We ran r2SCAN on Rb5InPb8 in R-3m and found that its average volume of rubidium atoms by Bader partitioning is 32.5 Å3, its average volume of indium atoms by Bader partitioning is 31.9 Å3 and its average volume of lead atoms by Bader partitioning is 46.2 Å3.
We ran r2SCAN+U on TlCoScF₆ in C2/m and found that its energy offset ΔE to the next same-spin valence band is 0.06 eV.
When CsAgUSe₃ in Cmcm is calculated with r2SCAN+rVV10, the net magnetic moment μ is 0.3 Bohr magnetons per atom.
We ran r2SCAN on Y₂Pt₄AgAl₃ in P4̄m2 and found that its dip position in the reflection spectrum is 400 nm and its reflectivity at the bottom of the spectral dip is 36 %.
When SrCu11 in I41/amd is calculated with r2SCAN, the mean net atomic charge of Sr from Bader analysis is 1.38 e and the mean net atomic charge of Cu from Bader analysis is -0.13 e.
When C₂₀H₃₀N₄O₁₀ in P1̄ is calculated with r2SCAN+rVV10 shifted to the HSE06 gap, the refractive index at 589 nm nearly normal to the bc plane is 1.54, the n at 589 nm along the indicatrix axis 12° from the crystallographic c axis is 1.70 and the refractive index at 589 nm in a direction 18° from the b axis is 1.82.
When Hf₅MnCo₄ in P4/mmm is calculated with r2SCAN, the manganese site moment is -0.29 μB.
We ran r2SCAN on MgRuGa in Amm2 and found that its reflectance at a wavelength of 450 nm is 36 %, its reflectance at a wavelength of 550 nm is 49 %, its reflectance at a wavelength of 633 nm is 52 % and its reflectance at a wavelength of 650 nm is 52 %.
We ran r2SCAN on Y₄BiN₃ in P6₃/mmc and found that its mean net atomic charge of Y from Bader analysis is 1.79 e, its mean net atomic charge of Bi from Bader analysis is -1.12 e and its mean net atomic charge of N from Bader analysis is -2.01 e.
We ran r2SCAN on BaMg2Ga4 in Immm and found that its mean atomic volume is 24 Å³/atom.
We ran r2SCAN+rVV10 on YInSe₃ in P2₁/m and found that its mean atomic volume is 30 Å³/atom.
We ran r2SCAN on Cs₂Mg₅Sn₃ in I4/mmm and found that its dip position in the reflection spectrum is 440 nm and its reflectivity at the bottom of the spectral dip is 53 %.
When Mg₂NbRh₄In in P4/mmm is calculated with r2SCAN, the nearest-neighbour bond length d(Mg–Rh) is 2.68 Å, the nearest-neighbour bond length d(Nb–Rh) is 2.68 Å and the nearest-neighbour bond length d(Rh–In) is 2.75 Å.
When CsBiCuF6 in P1 is calculated with r2SCAN+U, the mean net atomic charge of Cs from Bader analysis is 0.94 e, the mean net atomic charge of Bi from Bader analysis is 2.21 e, the mean net atomic charge of Cu from Bader analysis is 1.41 e and the mean net atomic charge of F from Bader analysis is -0.76 e.
When Ba₂PtIn₇ in P4̄m2 is calculated with r2SCAN, the reflectance at a wavelength of 450 nm is 59 %, the reflectance at a wavelength of 550 nm is 59 %, the reflectance at a wavelength of 633 nm is 61 % and the reflectance at a wavelength of 650 nm is 61 %.
When Na₂UBr₆ in P3̄1m is calculated with HSE06, the calculated bandgap is 3.1 eV.
When Mg₄ZnIn₇ in P3̄m1 is calculated with r2SCAN, the real relative permittivity (n² − k²) at 633 nm is -37 and the dielectric loss factor ε″ at 633 nm wavelength is 25.
We ran r2SCAN+U+rVV10 on CsKV₂Cl₈ in R3̄ and found that its ΔHf is -1.7 eV/atom.
We ran r2SCAN on La₂RhZn₄Ga₃ in P4̄m2 and found that its color coordinate L* is 80, its color coordinate a* is 1, its CIELAB b* is 5 and its C* is 5.
When Mg₃ZrRh₂ in Amm2 is calculated with r2SCAN, the mean imaginary dielectric constant ε₂ due to interband transitions at wavelengths of 800 to 2500 nm is 44.
We ran r2SCAN+rVV10 shifted to the HSE06 gap on C₆H₆Cl₂CuN₄ in P1̄ and found that its direct optical absorption onset E_onset at 1 μm⁻¹ is 3.37 eV, its calculated absorption edge offset above Eg is 0.21 eV, its direct optical absorption onset E_onset at 10 μm⁻¹ is 5.25 eV, its α at 589 nm (direct transitions only) is 0.00 per μm and its ideal solar cell efficiency for a 0.5 μm thick absorber with direct absorption only is 0.8 %.
We ran r2SCAN on V₂Te₂O₉ in P2₁/c and found that its average volume of vanadium atoms by Bader partitioning is 6.9 Å3, its average volume of tellurium atoms by Bader partitioning is 16.8 Å3 and its average volume of oxygen atoms by Bader partitioning is 14.1 Å3.
When PbY₅Te₄ in I4/m is calculated with r2SCAN+rVV10, the ρλ product along the least favorable axis is 23.6 ×10⁻¹⁶ Ω m².
When HgZn₃S₄ in P4̄3m is calculated with r2SCAN, the bulk-to-shear modulus ratio is 2.62, the longitudinal speed of sound is 4.61 km s⁻¹, the shear sound velocity is 2.32 km s⁻¹, the average acoustic velocity is 2.60 km s⁻¹, the TD is 281 K and the minimum phonon thermal conductivity is 0.68 W/m·K.